Computed values

1. Zr3Pt2NiGe3 [P3m1], (11-20)-plane biaxial strain: -1%: r2SCAN+SOC (remark: doubtful) electron effective mass 1.24 m₀
2. NbCoSi [F-43m], on the lattice of MoCoSi: GGA-PBEsol magnetic moment per atom 0.00 μB/atom
3. In5AlP6 [Pm], +1.5% biaxial strain in the (010) plane: HSE06 a 7.241 Å, b-axis lattice constant 4.080 Å, c lattice constant 10.24 Å, ρ_calc 4.319 g cm⁻³, mean nearest-neighbour distance 2.504 Å, shortest bond length from In to its first coordination sphere 2.539 Å
4. Ir3PtAl4 [R-3m]: PET-OMat-S (machine-learned potential) volume 14.0 Å³ per atom